Crystal  Symmetry  Method  Remark  Result
TaCu  P4/mmm  GGA-PBE  -  average volume per atom 15.2 Å^3/atom
HgBeS2  P3m1  GGA-PBEsol  doubtful  average high-frequency dielectric constant 7.632